DFT results

GeSe$_2$ (#43) by PBEsol → calculated band-gap energy 1.4 eV; vs measured: GeSe2 (amorphous): optical gap = 2.2 eV (optical absorption)
NaSrSb (F-43m), on the lattice of NaSrAs by LDA → calculated band-gap energy 1.6 eV
Ti$_2$TaW$_5$ (#12), +4.5% biaxial (001) strain at constant perpendicular cell length by PBEsol → near-Fermi-level density of states (DOS, window half-width ≈ 0.2 eV) 0.944 states/eV per atom, E(ε) − E(0) 94.27 meV/atom, average in-plane stress (tensile positive) 19.38 GPa
SnIrF$_6$ (#148) by PBEsol → calculated band-gap energy 0.0 eV